DFT results

Q: What does r²SCAN+SOC give for ScRuPtSn (I-4m2)?
A: The density of states within about 0.2 eV of the Fermi energy is 0.255 states/eV per atom and the average band velocity magnitude at EF is 7.539 10⁵ m/s.

Task: estimate the WC result for the (110) surface of ScNi2Ga (Fm-3m) (10.5 Å film).
Answer: density of states within about 0.2 eV of the Fermi energy 0.680 states/eV per atom

Task: estimate the r2SCAN result for Cd3Zr (111) (Pm-3m, No. 221) (10.0 Å thick) (remark: doubtful).
Answer: density of states within about 0.2 eV of the Fermi energy 0.772 states/eV per atom

Q: What does PBEsol give for Heusler HfPd2Sn (110) (Fm-3m, No. 225) (4.6 Å thick) (remark: doubtful: this method may have relaxed the cell to another structure than the given one)?
A: The density of states within about 0.2 eV of the Fermi energy is 0.917 states/eV per atom.

Q: What does PBEsol give for the (110) surface of VCrMnSi (F-43m) (6.0 Å film) (remark: doubtful)?
A: The density of states within about 0.2 eV of the Fermi energy is 0.876 states/eV per atom, the spin polarization near EF is 6.30 % and the highest spin magnetic moment among all atomic sites is 1.992 μ_B.

Q: What does HISS give for In2MgSc3 (10-10) (P-3m1, No. 164) (12.9 Å thick)?
A: The density of states within about 0.2 eV of the Fermi energy is 0.639 states/eV per atom.

Task: estimate the PBEsol result for ordered Ba0.5Sr0.5 (P-3m1, No. 164).
Answer: density of states within about 0.2 eV of the Fermi energy 1.468 states/eV per atom and average band velocity magnitude at EF 2.072 10⁵ m/s

Q: What does PBEsol give for HfLaRh2 (110) (P4/mmm, No. 123) (9.2 Å thick)?
A: The density of states within about 0.2 eV of the Fermi energy is 0.653 states/eV per atom.

Q: What does TM give for Mo2Ta3W2 (010) (P-1, No. 2) (11.9 Å thick)?
A: The density of states within about 0.2 eV of the Fermi energy is 0.810 states/eV per atom.

Task: estimate the r2SCAN result for a film, in (010) orientation, of C2NTe3Y6 (film thickness ca. 11 Å, Miller–Bravais indices {11-20} in the hexagonal parent, Se substitution at the outermost Te positions).
Answer: density of states within about 0.2 eV of the Fermi energy 0.435 states/eV per atom

Task: estimate the PBEsol result for CuGa4Ni2Y (10-10) (R-3m, No. 166) (4.7 Å thick).
Answer: density of states within about 0.2 eV of the Fermi energy 0.417 states/eV per atom

Task: estimate the MS-B86bl result for CoRhSnZn (110) (F-43m, No. 216) (8.6 Å thick).
Answer: density of states within about 0.2 eV of the Fermi energy 0.460 states/eV per atom, spin polarization near EF -8.09 % and highest spin magnetic moment among all atomic sites 1.556 μ_B

Task: estimate the PBEsol result for Ag2Mg6Pt (10-10) (P-3m1, No. 164) (4.1 Å thick) (remark: doubtful).
Answer: density of states within about 0.2 eV of the Fermi energy 0.388 states/eV per atom

Task: estimate the HSE06 result for FeIr5 (Cm, No. 8).
Answer: density of states within about 0.2 eV of the Fermi energy 0.657 states/eV per atom, spin polarization near EF 6.26 % and highest spin magnetic moment among all atomic sites 3.633 μ_B

Task: estimate the r2SCAN result for the (100) surface of Sn5As4P (I4/mmm) (8.0 Å film) (remark: doubtful).
Answer: density of states within about 0.2 eV of the Fermi energy 0.394 states/eV per atom

Task: estimate the r2SCAN result for PdYbZn (001) (Pnma, No. 62) (7.8 Å thick) (remark: doubtful: the average over energy may be far from the value at the Fermi level itself, and can even change the other way).
Answer: density of states within about 0.2 eV of the Fermi energy 2.418 states/eV per atom